Computed values

| Formula | Symmetry | Functional | Density of electronic states g(E) within roughly 0.2 eV on either side of the Fermi level [states/eV per atom] |
|---|---|---|---|
| YZr4N4 | I4/m | mBEEF | 0.333 |